Simulation summary

According to r2SCAN, L21 Ni<sub>2</sub>HfGa has an energy of formation of -0.55 eV per atom.

According to r2SCAN, ScOsB<sub>2</sub> [Pnma, orthorhombic] has an energy of formation of -0.74 eV per atom.

According to r2SCAN, CaZn<sub>3</sub>Si<sub>2</sub> [C2/m, monoclinic] has an energy of formation of -0.21 eV per atom.

At the r2SCAN level, AuRu(PO4)2 [P-1] shows an energy of formation of -1.59 eV per atom.

At the r2SCAN level, SrZn<sub>12</sub> [I4/mmm, tetragonal] shows an energy of formation of -0.14 eV per atom.

According to r2SCAN+rVV10, Ag<sub>14</sub>Mg<sub>2</sub>Te<sub>9</sub> [P-1, triclinic] has an energy of formation of -0.18 eV per atom.

According to r2SCAN, IrGaAl [Pnma] has an energy of formation of -0.67 eV per atom.

According to r2SCAN+rVV10, RbNa<sub>2</sub>GaP<sub>2</sub> [Ibam, orthorhombic] has an energy of formation of -0.49 eV per atom.

At the r2SCAN+U level, Ca<sub>2</sub>YWO<sub>6</sub> [C2/m, monoclinic] shows an energy of formation of -3.12 eV per atom.

At the r2SCAN level, BaCo<sub>2</sub>In<sub>9</sub> [P6/mmm, hexagonal] shows an energy of formation of -0.20 eV per atom.

At the r2SCAN level, Mn<sub>3</sub>RhAl<sub>4</sub> [P2/m, monoclinic] shows an energy of formation of -0.49 eV per atom.

According to r2SCAN+U, Ni3TiSb2(PO4)6 [R3] has an energy of formation of -2.12 eV per atom.